Calculated properties

PBE predicts that Ag2NiSn in Pmmn (at 5 GPa) has a mean density of states in a window of roughly ±0.2 eV centred on E_F of 0.455 states/eV per atom.